{"formula": "bare a-Al2O3", "case": "reaction Al(acac)2* + Hacac(g) → Al(acac)3* + H* (on O) at a top Al atom (originally bonded to 3 O), periodic surface cell, 1.11 nm² in area", "xc": "r2SCAN+rVV10", "remark": "not checked against measurements; a state may be metastable; crowded by its periodic images; one patch of a glass that a learned potential made", "ligand uptake energy (negative = exothermic) [eV]": -1.17}
{"formula": "non-crystalline HfF4", "case": "reaction Hf* + F* + Sn(acac)2(g) → Hf(acac)* + SnF(acac)(g) at a top Hf atom (originally bonded to 6 F), periodic surface cell, 1.39 nm² in area", "xc": "ωB97M-V//r2SCAN+rVV10", "remark": "not checked against measurements; one site of one small amorphous model", "ligand uptake energy (negative = exothermic) [eV]": -1.15}
{"formula": "am-HfO2 with 6.7 F per nm² of surface", "case": "reaction Hf* + F* + SiBr4(g) → HfBr* + SiFBr3(g) at a top Hf atom (originally bonded to 5 F and 1 O), periodic surface cell, 1.19 nm² in area", "xc": "ωB97M-V//r2SCAN+rVV10", "remark": "not checked against measurements; one patch of a glass that a learned potential made; the surface is metastable, as it has a lower form", "ligand uptake energy (negative = exothermic) [eV]": -0.43}
{"formula": "fluorinated bixbyite In2O3(111), with 3.4 F per nm²", "case": "reaction In(Me2amd)* + F* + H(Me2amd)(g) → In(Me2amd)2* + HF(g) (Me2amd = N,N'-dimethylacetamidinate) at a top In atom (originally bonded to 3 O and 3 F), 1.78 nm² cell", "xc": "HSE06-D3(BJ)//r2SCAN+rVV10", "remark": "not checked against measurements; a state may be metastable", "ligand uptake energy (negative = exothermic) [eV]": 0.28}
{"formula": "LaF3(0001)", "case": "reaction LaBr2* + F* + HBr(g) → LaBr3* + HF(g) at a top La atom (originally bonded to 9 F), 1.33 nm² cell", "xc": "rev-vdW-DF2//r2SCAN+rVV10", "remark": "not checked against measurements", "ligand uptake energy (negative = exothermic) [eV]": -0.09}
{"formula": "adatom on Co(0001)", "case": "reaction Co(PF3)2* + PF3(g) → Co(PF3)3* at the added Co atom (originally bonded to 3 Co), periodic surface cell, 1.31 nm² in area", "xc": "rev-vdW-DF2//r2SCAN+rVV10", "remark": "not checked against measurements; a state may be metastable", "ligand uptake energy (negative = exothermic) [eV]": -1.63}
{"formula": "MgCl2(10-14)", "case": "reaction Mg(py)* + pyridine(g) → Mg(py)2* (py = pyridine) at a top Mg atom (originally bonded to 5 Cl), periodic surface cell, 1.56 nm² in area", "xc": "ωB97M-V//r2SCAN+rVV10", "remark": "not checked against measurements; a state may be metastable", "ligand uptake energy (negative = exothermic) [eV]": -0.30}
{"formula": "five-coordinate site of α-AlF3(01-12)", "case": "reaction Al* + F* + HCOOH(g) → Al(HCOO)* + HF(g) at a top Al atom (originally bonded to 5 F), periodic surface cell, 1.92 nm² in area", "xc": "RPBE//r2SCAN+rVV10", "remark": "not checked against measurements", "ligand uptake energy (negative = exothermic) [eV]": -0.48}
{"formula": "bare anatase TiO2(101)", "case": "reaction Ti(HCOO)* + HCOOH(g) → Ti(HCOO)2* + H* (on O) at a top Ti atom (originally bonded to 5 O), 1.55 nm² cell", "xc": "ωB97M-V//r2SCAN+rVV10", "remark": "not checked against measurements; a state may be metastable", "ligand uptake energy (negative = exothermic) [eV]": -1.01}
{"formula": "bare wurtzite ZnO(10-10)", "case": "reaction ZnCl2* + PMe3(g) → ZnCl2(PMe3)* at a top Zn atom (originally bonded to 3 O), 1.34 nm² cell", "xc": "RPBE//r2SCAN+rVV10", "remark": "not checked against measurements; a state may be metastable", "ligand uptake energy (negative = exothermic) [eV]": -0.71}
{"formula": "amorphous SiO2 with 1.4 free OH per nm²", "case": "reaction Si* + Hacnac(g) → Si(acnac)* + H* (on O) (acnac = 4-iminopent-2-en-2-olate) at a top Si atom (originally bonded to 4 O), periodic surface cell, 1.45 nm² in area", "xc": "RPBE//r2SCAN+rVV10", "remark": "not checked against measurements; a state may be metastable; one patch of a glass that a learned potential made; the site is in a strained three-membered ring; the surface is metastable, as it has a lower form", "ligand uptake energy (negative = exothermic) [eV]": -0.08}
{"formula": "β-ZrF4(100) slab", "case": "reaction ZrH3* + F* + H2(g) → ZrH4* + HF(g) at a top Zr atom (originally bonded to 6 F), periodic surface cell, 1.54 nm² in area", "xc": "r2SCAN+rVV10", "remark": "not checked against measurements", "ligand uptake energy (negative = exothermic) [eV]": 2.23}
{"formula": "uncovered monoclinic HfO2 (-111)", "case": "reaction Hf(CH3COO)3* + CH3COOH(g) → Hf(CH3COO)4* + H* (on O) at a top Hf atom (originally bonded to 6 O), periodic surface cell, 1.31 nm² in area", "xc": "rev-vdW-DF2//r2SCAN+rVV10", "remark": "not checked against measurements; a state may be metastable; crowded by its periodic images; the last uptake includes an O atom's return to its site", "ligand uptake energy (negative = exothermic) [eV]": -0.58}
{"formula": "adatom on Ir(111)", "case": "reaction Ir* + Hacac(g) → Ir(acac)* + 0.5 H2(g) at the added Ir atom (originally bonded to 3 Ir), periodic surface cell, 1.59 nm² in area", "xc": "RPBE//r2SCAN+rVV10", "remark": "not checked against measurements; its electronic state is in doubt", "ligand uptake energy (negative = exothermic) [eV]": -1.06}
{"formula": "β-Ga2O3(010) slab with a fluorinated surface holding 11.6 F per nm²", "case": "reaction Ga(Me2amd)* + F* + H(Me2amd)(g) → Ga(Me2amd)2* + HF(g) (Me2amd = N,N'-dimethylacetamidinate) at a top Ga atom (originally bonded to 3 F and 2 O), periodic surface cell, 1.37 nm² in area", "xc": "ωB97M-V//r2SCAN+rVV10", "remark": "not checked against measurements; a state may be metastable; the surface is metastable, as it has a lower form", "ligand uptake energy (negative = exothermic) [eV]": 0.24}
{"formula": "β-ZrF4(100)", "case": "reaction Zr* + CO(g) → Zr(CO)* at a top Zr atom (originally bonded to 6 F), 1.54 nm² cell", "xc": "RPBE//r2SCAN+rVV10", "remark": "not checked against measurements", "ligand uptake energy (negative = exothermic) [eV]": 0.14}
{"formula": "(10-14) NiCl2 with one additional NiCl2 unit", "case": "reaction Ni* + Cl* + Hacac(g) → Ni(acac)* + HCl(g) at the added Ni atom (originally bonded to 4 Cl), periodic surface cell, 1.44 nm² in area", "xc": "rev-vdW-DF2//r2SCAN+rVV10", "remark": "not checked against measurements", "ligand uptake energy (negative = exothermic) [eV]": -0.57}
{"formula": "InF3(01-12)", "case": "reaction InCl2* + F* + HCl(g) → InCl3* + HF(g) at a top In atom (originally bonded to 6 F), periodic surface cell, 1.17 nm² in area", "xc": "HSE06-D3(BJ)//r2SCAN+rVV10", "remark": "not checked against measurements; a state may be metastable", "ligand uptake energy (negative = exothermic) [eV]": -0.03}
{"formula": "GaF3(01-12) at its fivefold site", "case": "reaction Ga(CH3)2* + F* + Al(CH3)3(g) → Ga(CH3)3* + AlF(CH3)2(g) at a top Ga atom (originally bonded to 5 F), 2.01 nm² cell", "xc": "rev-vdW-DF2//r2SCAN+rVV10", "remark": "not checked against measurements; a state may be metastable", "ligand uptake energy (negative = exothermic) [eV]": -0.18}
{"formula": "bare bixbyite-type Y2O3(111)", "case": "reaction YCl3* + TMEDA(g) → YCl3(TMEDA)* (TMEDA = tetramethylethylenediamine) at a top Y atom (originally bonded to 5 O), periodic surface cell, 1.94 nm² in area", "xc": "HSE06-D3(BJ)//r2SCAN+rVV10", "remark": "not checked against measurements; a state may be metastable", "ligand uptake energy (negative = exothermic) [eV]": 0.25}
{"formula": "bare (100) facet of NiO", "case": "reaction Ni* + HCOOH(g) → Ni(HCOO)* + H* (on O) at a top Ni atom (originally bonded to 5 O), periodic surface cell, 1.38 nm² in area", "xc": "r2SCAN+rVV10", "remark": "not checked against measurements", "ligand uptake energy (negative = exothermic) [eV]": -1.51}
{"formula": "LaCl3(10-10)", "case": "reaction La(NH3)* + NH3(g) → La(NH3)2* at a top La atom (originally bonded to 8 Cl), periodic surface cell, 1.96 nm² in area", "xc": "RPBE//r2SCAN+rVV10", "remark": "not checked against measurements; a state may be metastable", "ligand uptake energy (negative = exothermic) [eV]": -0.19}